Computed values

Compound  Space group  System  Functional  Remark  Specific surface energy [J/m2]
Li2BaGa2(100) surface  I4/mmm, tetragonal  thickness t = 4.9 Å  WC  doubtful: it includes the strain energy of another functional's geometry  0.63
InAlPSb(11-20) surface  P3m1, trigonal  thickness t = 4.3 Å  GGA-PBE  -  0.26